Calculated properties

Q: What does PBEsol give for Mg<sub>5</sub>Se<sub>2</sub>Te<sub>3</sub> in I-4m2, No. 119 (on the lattice of Mg5S2Te3)?
A: The calculated minimum vertical band gap is 2.420 eV.

Q: What does PBEsol give for RuTeSe in Pmn21 (remark: doubtful)?
A: The static dielectric constant ε<sub>0</sub> is 27.0.

Q: What does HSE06 give for RbTl<sub>2</sub>NbSe<sub>4</sub> in I-42m, No. 121?
A: The min. optical phonon freq. at Γ (imag. as negative) is 27.40 cm^-1.

Task: estimate the r2SCAN result for CaGaAlTe<sub>4</sub> in P4/nbm, No. 125 (remark: doubtful).
Answer: static dielectric constant ε<sub>0</sub> 13.9

Task: estimate the AK13 result for CdInGaSe<sub>2</sub>Te<sub>2</sub> in C2, No. 5 (at 2 GPa).
Answer: average electronic part of the relative permittivity 6.637 and orientationally averaged refractive index in the long-wavelength limit 2.576

Task: estimate the PET-OMAD-S (machine-learned potential) result for Pt<sub>2</sub>RhCu<sub>5</sub> in I4/mmm, No. 139.
Answer: V/N 12.6 A^3/atom

Q: What does r2SCAN+D3(BJ)-ATM give for Y<sub>2</sub>AlN<sub>3</sub> in Immm, No. 71 (+0.8% biaxial strain in the (010) plane)?
A: The min. optical phonon freq. at Γ (imag. as negative) is -290.2 cm^-1, the average electronic part of the relative permittivity is 7.696 and the orientationally averaged refractive index in the long-wavelength limit is 2.774.

Task: estimate the MACE-MPA-0 (machine-learned potential) result for IrAl<sub>5</sub> in Pmmm, No. 47.
Answer: V/N 15.0 A^3/atom

Task: estimate the WC result for SnZrBr<sub>6</sub> in R-3, No. 148.
Answer: m<sub>h</sub>* (harmonic average over directions) 1.254 m0

Q: What does PBEsol give for hexagonal Y<sub>2</sub>O<sub>3</sub> in P-3m1, No. 164?
A: The static dielectric constant ε<sub>0</sub> is 19.3.
In the lab, Y2O3 (cubic, Ia-3) shows a static permittivity of 15.

Q: What does HSE06 give for BaAuO2 in P63/mmc?
A: The V/N is 23.3 A^3/atom.

Task: estimate the optB88-vdW result for CuInSnS<sub>4</sub> in I-4, No. 82.
Answer: electron effective mass 0.12 m0

Q: What does PBEsol give for In<sub>5</sub>AsSb<sub>4</sub> in I-4m2, No. 119 (remark: without LO-TO splitting)?
A: The top zone-centre optical mode is 194 cm^-1.

Q: What does AM05 give for RhCu<sub>2</sub> in Fd-3m, No. 227?
A: The electronic DOS in a window of about ±0.2 eV centered on the Fermi energy is 1.133 states/eV per atom, the spin polarization ratio near the Fermi energy is -44.70 % and the largest local magnetic moment (spin contribution) is 0.451 μB.

Task: estimate the MACE-MPA-0 (machine-learned potential) result for BaPdO3 in C2/m.
Answer: isotropic shear modulus μ (Hill approximation) 25.79 GPa, VRH Young's modulus 68.24 GPa, polycrystalline Poisson's ratio ν (Hill average) 0.323, polycrystalline longitudinal elastic wave velocity v<sub>l</sub> 3.990 km s⁻¹, speed of sound (shear waves, polycrystal) 2.041 km s⁻¹ and Debye temperature from elastic constants 272.1 K

Q: What does optB88-vdW give for Ti4MoWAl6 in C2/m (-0.8% uniaxial strain along [010])?
A: The electronic DOS in a window of about ±0.4 eV centered on the Fermi energy is 0.637 states/eV per atom.

Q: What does HSE06 give for RaAuOF in P4/nmm, No. 129?
A: The calculated VBM–CBM gap is 0.59 eV.

Q: What does MACE-MPA-0 (machine-learned potential) give for Tl<sub>2</sub>O<sub>6</sub>BrCl in R3m, No. 160 (remark: doubtful: it relaxed to a cell whose proportions differ from the given one's by over 8%)?
A: The bulk modulus B is 18 GPa.

Task: estimate the HISS result for Sn<sub>2</sub>S<sub>3</sub>Se in Ima2, No. 46 (-2% biaxial strain in the (001) plane).
Answer: calculated minimum vertical band gap 1.711 eV

Task: estimate the r2SCAN+D3(BJ) result for CsGeSbI<sub>6</sub> in P312, No. 149.
Answer: V/N 48.9 A^3/atom

Task: estimate the OFR2 result for Ru5Pt in P-6m2.
Answer: V/N 13.7 A^3/atom

Task: estimate the PBEsol result for AgLiMgSe3SiTe in P1.
Answer: V/N 25.1 A^3/atom

Task: estimate the r2SCAN+D3(BJ) result for Mg<sub>2</sub>Cd<sub>2</sub>HgSeTe<sub>4</sub> in Cm, No. 8 (remark: doubtful: it includes the strain energy of another functional's geometry).
Answer: formation energy -0.68 eV atom⁻¹

Q: What does r2SCAN give for VMnAl<sub>2</sub> in F-43m, No. 216?
A: The formation energy is -0.21 eV atom⁻¹.